Calculated properties

clean monoclinic HfO₂(001) surface, C atom (bonded to 3 H and C; one of 4 alike) of intact adsorbed Si(OEt)4, surface coverage 0.95 nm⁻² by HSE06 ΔSCF on r²SCAN+rVV10 geometries (remark: its lab check passed, but had no case like this; the surface is metastable, as it has a lower form; partly dissociated, with a bond stretched by over 18%; at best metastable, as a reacted form is lower) → C 1s binding energy (referenced to the vacuum level of the adsorbate-free surface, calibrated to one measured line) 290.45 eV
bare anatase-phase TiO₂ (101) substrate, C atom (bonded to 3 H and Si; one of 3 alike) of intact adsorbed SiMe3Cl, surface coverage 0.86 nm⁻² by r²SCAN ΔSCF on r²SCAN+rVV10 geometries (remark: its lab check passed, but had no case like this; at best metastable, as a reacted form is lower) → C 1s binding energy (referenced to the vacuum level of the adsorbate-free surface, calibrated to one measured line) 290.08 eV
hydroxylated α-Al2O3(0001), with 15.3 bridging OH per nm², C atom (bonded to H, O and 2 C; one of 3 alike) of intact adsorbed Al(OiPr)3, coverage 0.73 per nm² by PBEsol ΔSCF on r²SCAN+rVV10 geometries (remark: its lab check passed, but had no case like this) → C 1s binding energy (referenced to the vacuum level of the adsorbate-free surface, calibrated to one measured line) 290.89 eV
amorphous SiO₂ terminated with 2.1 OSiMe3 and 2.1 OH per nm², surface C atom (bonded to 3 H, and to C of the adsorbate; 0.2 Å below the adsorbate-free surface's top heavy atom) beside reacted 2,2,6,6-tetramethyl-3,5-heptanedione (enol) (turned into C12H23O2 (with CH3 from the slab, on Si)), surface coverage 0.69 nm⁻² by HSE06 ΔSCF on r²SCAN+rVV10 geometries (remark: its lab check passed, but had no case like this; one small patch, and a learned potential made the glass; the surface is metastable, as it has a lower form; other products may be lower) → C 1s binding energy (referenced to the vacuum level of the adsorbate-free surface, calibrated to one measured line) 289.02 eV